* Al5 Fe1 Ir4 (P4/mmm): r2SCAN C_abs/V of a small sphere in water (400–700 nm) 16 μm²/μm³, C_abs/V of a small sphere in water (700–1350 nm) 7.2 μm²/μm³
* Sr2Ir2In (C2/c): r2SCAN C_abs/V of a small sphere in water (400–700 nm) 15 μm²/μm³, C_abs/V of a small sphere in water (700–1350 nm) 6.0 μm²/μm³
* Ag1 Ba1 Sn1 Sr1 (F-43m): r2SCAN C_abs/V of a small sphere in water (400–700 nm) 19 μm²/μm³, C_abs/V of a small sphere in water (700–1350 nm) 6.7 μm²/μm³
* Al4 La2 Pd1 Zn3 (P-4m2): r2SCAN C_abs/V of a small sphere in water (400–700 nm) 17 μm²/μm³, C_abs/V of a small sphere in water (700–1350 nm) 5.9 μm²/μm³
* Co1 Ir2 La6 Rh1 (R3): r2SCAN C_abs/V of a small sphere in water (400–700 nm) 14 μm²/μm³, C_abs/V of a small sphere in water (700–1350 nm) 5.4 μm²/μm³
* Al1 Ru6 Sc5 (Immm): r2SCAN C_abs/V of a small sphere in water (400–700 nm) 17 μm²/μm³, C_abs/V of a small sphere in water (700–1350 nm) 6.3 μm²/μm³
* Au1 Cu1 Te2 (C2/m): r²SCAN+rVV10 C_abs/V of a small sphere in water (400–700 nm) 20 μm²/μm³, C_abs/V of a small sphere in water (700–1350 nm) 4.6 μm²/μm³
* ZrSn2 (Fddd): r2SCAN C_abs/V of a small sphere in water (400–700 nm) 11 μm²/μm³, C_abs/V of a small sphere in water (700–1350 nm) 5.0 μm²/μm³
* Ag1 As4 Ba2 Cu3 (P-4m2): r2SCAN C_abs/V of a small sphere in water (400–700 nm) 14 μm²/μm³, C_abs/V of a small sphere in water (700–1350 nm) 12 μm²/μm³
* Sr2RhCuZn6 (Fm-3m): r2SCAN C_abs/V of a small sphere in water (400–700 nm) 15 μm²/μm³, C_abs/V of a small sphere in water (700–1350 nm) 7.1 μm²/μm³
* Sb2 Y1 (C2/m): r²SCAN+rVV10 C_abs/V of a small sphere in water (400–700 nm) 15 μm²/μm³, C_abs/V of a small sphere in water (700–1350 nm) 5.8 μm²/μm³
* Ag5 In1 Mg4 (P4/mmm): r2SCAN C_abs/V of a small sphere in water (400–700 nm) 11 μm²/μm³, C_abs/V of a small sphere in water (700–1350 nm) 3.5 μm²/μm³
* In1 Pd1 Sm1 (P-62m): r2SCAN C_abs/V of a small sphere in water (400–700 nm) 16 μm²/μm³, C_abs/V of a small sphere in water (700–1350 nm) 6.4 μm²/μm³
* Fe4 Si4 Y1 Zr1 (P4/mmm): r2SCAN C_abs/V of a small sphere in water (400–700 nm) 17 μm²/μm³, C_abs/V of a small sphere in water (700–1350 nm) 6.1 μm²/μm³
* ScZr4Te8 (R-3m): r²SCAN+rVV10 C_abs/V of a small sphere in water (400–700 nm) 16 μm²/μm³, C_abs/V of a small sphere in water (700–1350 nm) 7.2 μm²/μm³
* Ir3 Lu2 Si5 (Ibam): r2SCAN C_abs/V of a small sphere in water (400–700 nm) 14 μm²/μm³, C_abs/V of a small sphere in water (700–1350 nm) 7.0 μm²/μm³